## VNi<sub>2</sub>Se<sub>4</sub> in C2/m
r²SCAN results
formation energy: -0.55 eV per atom

## La2Au5Si3 in Ibam
r²SCAN results
formation energy: -0.68 eV per atom

## NdSe2 in P21/c
r2SCAN+rVV10 results
formation energy: -1.92 eV per atom

## NpCrOS<sub>2</sub> in C2/m
r²SCAN results
formation energy: -2.14 eV per atom

## GdFrSe<sub>4</sub> in P4/nbm
r2SCAN+rVV10 results
formation energy: -1.35 eV per atom

## CoFeMg in Imma
r²SCAN results
formation energy: 0.05 eV per atom

## RhCoZrMg in P4mm
r²SCAN results
formation energy: -0.45 eV per atom

## Pt<sub>4</sub>PdSr<sub>2</sub>As<sub>3</sub> in P-4m2
r²SCAN results
formation energy: -0.76 eV per atom